alpha-quartz silica (P3_221, no. 154), -3.6% [0001] uniaxial strain; GGA-PBE; a-axis lattice constant 5.053 Å; lattice parameter c 5.319 Å; crystal density 2.545 g/cm³; nearest-neighbor distance averaged over all atoms 1.625 Å; shortest bond length from Si to its first coordination sphere 1.625 Å; longest Si–neighbour distance in the first coordination sphere 1.628 Å; vs measured: unstrained SiO2 (α-quartz, P3121): a = 4.9, c = 5.397 Å (single crystal); unstrained SiO2 (β-quartz (low-temperature form, trigonal), P3121): density = 2.65 g/cm³ (293 K)
rhombohedral sodium yttrium sulfide (R-3m, no. 166); GGA-PBEsol; a-axis lattice constant 3.935 Å; lattice parameter c 19.76 Å; crystal density 3.308 g/cm³; nearest-neighbor distance averaged over all atoms 2.766 Å; vs measured: a = 3.968, c = 19.89 Å (α-NaFeO2 type, X-ray diffraction)
MgZrO3 (R-3), at 3 GPa; GGA-PBEsol; a-axis lattice constant 5.300 Å; lattice parameter c 13.94 Å; crystal density 4.803 g/cm³; nearest-neighbor distance averaged over all atoms 2.029 Å; ⟨dNN⟩ (Zr site, 6-fold coordination) 2.104 Å
CdH2O2, two-dimensional (2D) nanosheet; r²SCAN; a-axis lattice constant 3.521 Å; distance between the outermost atomic planes 4.137 Å
orthorhombic ThReB4 (Cmmm, no. 65), -1% isotropic strain within the (001) plane; r²SCAN; a-axis lattice constant 7.404 Å; unit-cell parameter b 9.477 Å; lattice parameter c 3.760 Å; crystal density 11.62 g/cm³; nearest-neighbor distance averaged over all atoms 2.019 Å; shortest bond length from Re to its first coordination sphere 2.342 Å
α-gallium, +0.5% isotropic strain within the (100) plane; GGA-PBEsol (remark: doubtful: the k-mesh, or the interpolation on it, may be too coarse); a-axis lattice constant 4.517 Å; crystal density 5.942 g/cm³; nearest-neighbor distance averaged over all atoms 2.497 Å; shortest bond length from Ga to its first coordination sphere 2.497 Å; longest Ga–neighbour distance in the first coordination sphere 2.783 Å; (100) out-of-plane strain -0.665 %; vs measured: Ga (A11, Cmce): a = 4.52 Å (293 K, on the paper's own axes); unstrained Ga (α, Cmce): density = 5.9 g/cm³
orthorhombic GeSiO4 (Cmmm, no. 65); GGA-PBEsol; a-axis lattice constant 6.062 Å; unit-cell parameter b 6.129 Å; lattice parameter c 2.785 Å; crystal density 5.286 g/cm³; nearest-neighbor distance averaged over all atoms 1.809 Å; shortest bond length from Ge to its first coordination sphere 1.859 Å
tetragonal Li2PdH4 (I4/mmm, no. 139); GGA-PBEsol; a-axis lattice constant 4.767 Å; lattice parameter c 5.565 Å; crystal density 3.265 g/cm³; nearest-neighbor distance averaged over all atoms 1.796 Å
rhombohedral HfSiC2 (R3m, no. 160), +1.5% isotropic strain within the (0001) plane; GGA-PBE; a-axis lattice constant 3.360 Å; lattice parameter c 16.66 Å; crystal density 7.055 g/cm³; nearest-neighbor distance averaged over all atoms 1.985 Å; shortest bond length from Hf to its first coordination sphere 2.120 Å; longest Hf–neighbour distance in the first coordination sphere 2.216 Å
monoclinic TaNbO5 (P2/m, no. 10), +1.5% isotropic strain within the (001) plane; GGA-PBE; a-axis lattice constant 5.842 Å; unit-cell parameter b 3.655 Å; lattice parameter c 11.99 Å; crystal density 4.592 g/cm³; nearest-neighbor distance averaged over all atoms 1.866 Å; shortest bond length from O to its first coordination sphere 1.808 Å
rhombohedral Al2AsSb (R3m, no. 160); GGA-PBE; a-axis lattice constant 4.231 Å; lattice parameter c 20.77 Å; crystal density 3.879 g/cm³; nearest-neighbor distance averaged over all atoms 2.542 Å; shortest bond length from Al to its first coordination sphere 2.488 Å; longest Al–neighbour distance in the first coordination sphere 2.689 Å
hexagonal PrCr3B3 (P6_3/mmc, no. 194); GGA-PBE; a-axis lattice constant 3.527 Å; lattice parameter c 17.41 Å
LiNiPO4 (R-3); GGA-PBE; a-axis lattice constant 4.830 Å; lattice parameter c 23.45 Å; crystal density 3.378 g/cm³; nearest-neighbor distance averaged over all atoms 1.664 Å
trigonal Hf5S2Se8 (P-3m1, no. 164); PBE+D3(BJ); a-axis lattice constant 3.696 Å; lattice parameter c 30.11 Å; crystal density 7.403 g/cm³; nearest-neighbor distance averaged over all atoms 2.636 Å
hexagonal InGa2N3 (P6_3mc, no. 186), +3% [11-20] uniaxial strain; r²SCAN; a-axis lattice constant 3.303 Å; lattice parameter c 16.16 Å; crystal density 6.322 g/cm³; nearest-neighbor distance averaged over all atoms 1.976 Å; shortest bond length from Ga to its first coordination sphere 1.930 Å; longest Ga–neighbour distance in the first coordination sphere 2.025 Å
orthorhombic Ca2SnSb (Amm2, no. 38); GGA-PBEsol; a-axis lattice constant 4.222 Å; unit-cell parameter b 4.703 Å; lattice parameter c 11.65 Å; crystal density 4.604 g/cm³; nearest-neighbor distance averaged over all atoms 3.098 Å; shortest bond length from Ca to its first coordination sphere 3.175 Å
monoclinic Cd2Zn8S8TeSe (Pm, no. 6); GGA-PBEsol; a-axis lattice constant 6.775 Å; unit-cell parameter b 3.923 Å; lattice parameter c 16.29 Å; crystal density 4.691 g/cm³; nearest-neighbor distance averaged over all atoms 2.357 Å; interaxial angle β in the conventional cell 97.99 °
trigonal Na3TaNb2O9 (P-3m1, no. 164), P = 5 GPa; GGA-PBE; a-axis lattice constant 5.575 Å; lattice parameter c 6.828 Å; crystal density 5.237 g/cm³; nearest-neighbor distance averaged over all atoms 2.132 Å; shortest bond length from Na to its first coordination sphere 2.779 Å; longest Na–neighbour distance in the first coordination sphere 2.798 Å
trigonal Cd2SeTe (P3m1, no. 156); LDA; a-axis lattice constant 4.398 Å; lattice parameter c 7.205 Å; crystal density 5.935 g/cm³; nearest-neighbor distance averaged over all atoms 2.654 Å; shortest bond length from Te to its first coordination sphere 2.745 Å; longest Te–neighbour distance in the first coordination sphere 2.784 Å
tetragonal Sn2SeTe (P4/mmm, no. 123); r²SCAN; a-axis lattice constant 4.390 Å; lattice parameter c 6.210 Å; crystal density 6.159 g/cm³; nearest-neighbor distance averaged over all atoms 3.104 Å
tetragonal SrNi4Ga8 (I4/mmm, no. 139); GGA-PBE; a-axis lattice constant 8.730 Å; lattice parameter c 5.166 Å
tetragonal Al3AsSb2 (P-4m2, no. 115), +0.75% [001] uniaxial strain; GGA-PBE; a-axis lattice constant 4.283 Å; lattice parameter c 18.30 Å; crystal density 3.950 g/cm³; nearest-neighbor distance averaged over all atoms 2.609 Å; shortest bond length from As to its first coordination sphere 2.544 Å; longest As–neighbour distance in the first coordination sphere 2.545 Å
trigonal MgZn3O4 (P3m1, no. 156), -3.6% isotropic strain within the (0001) plane; GGA-PBEsol; a-axis lattice constant 3.134 Å; lattice parameter c 21.46 Å; crystal density 5.173 g/cm³; nearest-neighbor distance averaged over all atoms 1.949 Å; shortest bond length from O to its first coordination sphere 1.932 Å; longest O–neighbour distance in the first coordination sphere 1.961 Å
In4Se3S, sheet; GGA-PBE; a-axis lattice constant 4.044 Å; unit-cell parameter b 6.997 Å; nearest-neighbor distance averaged over all atoms 2.634 Å; distance between the outermost atomic planes 5.426 Å; shortest bond length from Se to its first coordination sphere 2.671 Å; longest Se–neighbour distance in the first coordination sphere 2.687 Å
orthorhombic In2TeS (Fmmm, no. 69), +3% isotropic strain within the (010) plane; r²SCAN; a-axis lattice constant 7.195 Å; unit-cell parameter b 11.52 Å; lattice parameter c 12.12 Å; crystal density 5.146 g/cm³; nearest-neighbor distance averaged over all atoms 2.864 Å; shortest bond length from Te to its first coordination sphere 2.836 Å
cubic trichromium silicide (Pm-3n, no. 223), P = 4 GPa; GGA-PBE; a-axis lattice constant 4.495 Å; crystal density 6.733 g/cm³; nearest-neighbor distance averaged over all atoms 2.314 Å; shortest bond length from Si to its first coordination sphere 2.513 Å; longest Si–neighbour distance in the first coordination sphere 2.513 Å; volumetric strain -1.577 %; vs measured: Cr3Si (Cr3Si type (A15), Pm-3n) at ambient pressure: a = 4.55 Å; Cr3Si (Pm-3n) at ambient pressure: density = 6.46 g/cm³ (X-ray density)
monoclinic InGa2AlO6 (Cm, no. 8), +1% [001] uniaxial strain; GGA-PBE; a-axis lattice constant 12.53 Å; unit-cell parameter b 3.129 Å; lattice parameter c 6.045 Å; crystal density 5.439 g/cm³; nearest-neighbor distance averaged over all atoms 1.904 Å; shortest bond length from Ga to its first coordination sphere 1.851 Å
monoclinic B8N7P (Cm, no. 8), +0.8% [100] uniaxial strain; GGA-PBE; a-axis lattice constant 8.880 Å; unit-cell parameter b 2.645 Å; lattice parameter c 9.224 Å; crystal density 3.357 g/cm³; nearest-neighbor distance averaged over all atoms 1.594 Å; shortest bond length from B to its first coordination sphere 1.557 Å
orthorhombic NaO4Cl; GGA-PBEsol; a-axis lattice constant 7.122 Å; unit-cell parameter b 6.452 Å; lattice parameter c 7.148 Å; crystal density 2.476 g/cm³; nearest-neighbor distance averaged over all atoms 1.617 Å; vs measured: a = 6.49 Å (oC24, on the paper's own axes), density = 2.53 g/cm³ (anhydrous)
orthorhombic ZrTaGe2 (Pmm2, no. 25), -0.8% [010] uniaxial strain; GGA-PBEsol; a-axis lattice constant 3.063 Å; unit-cell parameter b 4.284 Å; lattice parameter c 5.376 Å; crystal density 9.826 g/cm³; nearest-neighbor distance averaged over all atoms 2.764 Å; shortest bond length from Ta to its first coordination sphere 2.740 Å
monoclinic GeSiN2O (Cm, no. 8), -0.5% isotropic strain within the (001) plane; GGA-PBE; a-axis lattice constant 10.22 Å; unit-cell parameter b 2.991 Å; lattice parameter c 4.830 Å; crystal density 3.663 g/cm³; nearest-neighbor distance averaged over all atoms 1.711 Å; shortest bond length from N to its first coordination sphere 1.749 Å
monoclinic LaScTiBiO6 (Pm, no. 6), P = 4 GPa; GGA-PBEsol; a-axis lattice constant 5.110 Å; unit-cell parameter b 3.470 Å; lattice parameter c 7.663 Å; crystal density 6.559 g/cm³; nearest-neighbor distance averaged over all atoms 1.989 Å; shortest bond length from O to its first coordination sphere 1.795 Å